Calculated properties

outward diffusion of O at the Ru(10-10) surface (1.4 O atoms/nm², from its most stable site 2.15 to 4.3 Å deep to that up to 2.15 Å deep) was studied in r2SCAN+rVV10 on rescaled rev-vdW-DF2 geometries (remark: not checked against measurements; not the effective barrier, as the route passes a lower minimum that would trap the atom), where its energy of the saddle point relative to the starting site, without zero-point energy equals 1.57 eV.